Task: estimate the DFT-r2SCAN result for Zn impurity at the (11-21) symmetric tilt boundary with [1-100] tilt axis in hexagonal close-packed Ru (one solute atom per 0.84 nm²) (remark: not checked against measurements; the host has moments that may be an artifact).
Answer: energy change on moving the solute from a substitutional site in bulk Ru to the free-surface site where cleavage leaves it -1.83 eV

Task: estimate the LAK on r2SCAN geometries result for a Zn atom (bonded to 4 O; to 5 O without the defect; 2.61 Å from the defect) at an O vacancy holding one H (charge -1; as H on metal; the missing O was bonded to 2 In and 2 Zn; nearest metals In at 1.5 Å, In at 2.1 Å, Zn at 2.5 Å, Zn at 2.6 Å and Ga at 3.9 Å) in a-InGaZnO4 (low density, 5.24 g/cc) (remark: such values missed their lab check; a learned potential made the glass; metals trap two of the electrons, and in HSE06 such forms are almost never as stable as charge +1).
Answer: QCC C_Q for Zn-67 19.5 MHz

Task: estimate the DD-PBE0 result for interstitial H in amorphous In-Ga-Zn oxide (In:Ga:Zn = 4:2:3) (168-atom sample no. 4) (remark: a learned potential made the glass; not checked against measurements).
Answer: +1/-1 charge-state transition level measured downward from the CBM (each charge at its preferred site, non-hydride configurations excluded at -1) -0.70 eV and thermodynamic (+1/-1) level measured downwards from the conduction band minimum, with the site optimized separately for each charge state -0.49 eV

Q: What does PBEsol ΔSCF on r2SCAN+rVV10 geometries give for a surface Si atom (bonded to 4 O, and to C of the adsorbate; 3.3 Å below the adsorbate-free surface's top heavy atom) beside intact adsorbed 1,3-dimethylimidazol-2-ylidene on amorphous SiO2 bearing 4.1 silicon-bound CH3 groups per square nanometer (coverage 0.69 per nm²) (remark: its lab check passed, but had no case like this; one small patch, and a learned potential made the glass)?
A: The Si 2p3/2 core ionization energy (relative to the vacuum level of the surface with no adsorbate, calibrated using one experimental peak) is 107.44 eV and the silicon 2p3/2 core-electron binding energy shift (ΔCEBE) from the same level in the substrate is -0.39 eV.

Task: estimate the scalar-relativistic CCSD(T) result for an isolated pair of neutral H and Rh atoms (lowest electronic state found, classical scattering by the repulsive part of the potential, by centre-of-mass energy) (remark: not checked against measurements).
Answer: σm at 100 eV 1.03 Å², σm at 300 eV 0.511 Å², σm at 1000 eV 0.182 Å² and σm at 3000 eV 0.0577 Å²

Q: What does scalar-relativistic Hartree-Fock give for a single gas-phase pair of neutral C and Hf atoms (lowest electronic state found, relative to the separate atoms) (remark: not checked against measurements)?
A: The interaction energy at a separation of 0.5 Å is 659.7 eV, the interaction energy at a separation of 0.6 Å is 368.5 eV and the interaction energy at a separation of 0.7 Å is 212.2 eV.

Task: estimate the RPBE//rev-vdW-DF2 result for the dissociation of HfI2* into HfI* and I* on the Si-terminated HfSi(210) surface (lattice parameters b < c < a) (remark: this method puts whole depositions too far uphill).
Answer: ΔEr (each adsorbed species calculated separately) 0.95 eV

Task: estimate the PBEsol on rescaled r2SCAN geometries result for interstitial Ar in Al3Sc [Pm-3m] (Ar takes a site of Al and pushes that atom out, under 1 bar of Ar, if no compound forms) (remark: not checked against measurements; the small cell strains the interstitial, raising its energy).
Answer: log₁₀ ceq (dissolved Ar atoms per host atom, T = 100 °C) -111.9, log₁₀ ceq (dissolved Ar atoms per host atom, T = 400 °C) -64.7 and log₁₀ ceq (dissolved Ar atoms per host atom, T = 800 °C) -42.7